La2Pt2GeSi5 in P4mm by DFT (PBEsol) -> heat of formation -0.89 eV/atom
BaMg₂(AsO₄)₂ in R-3 by DFT (r2SCAN) -> heat of formation -2.35 eV/atom
RbLi2YF6 in C2/m by DFT (r2SCAN) -> heat of formation -3.62 eV/atom
Sr₂CdBeTe₄ in I-42m by r2SCAN+rVV10 -> heat of formation -1.13 eV/atom
K3CuTe2 in R32 by DFT (r2SCAN) -> heat of formation -0.85 eV/atom
Tl₂TiO₃ in Pnma by r2SCAN+rVV10 -> heat of formation -2.09 eV/atom
CsPdO2 in Cmcm by DFT (r2SCAN) -> heat of formation -0.96 eV/atom
LaZnAl3 in I4mm by DFT (r2SCAN) -> heat of formation -0.47 eV/atom
EuRe₄Si₂ in Cmmm by DFT (PBE) -> heat of formation -0.34 eV/atom
Ba₂CrNpO₆ in P4/mmm by DFT (r2SCAN) -> heat of formation -3.05 eV/atom
ClO2F in P212121 by r2SCAN+rVV10 -> heat of formation -0.32 eV/atom
BaBr₂F₈ in I422 by DFT (PBEsol) -> heat of formation -1.80 eV/atom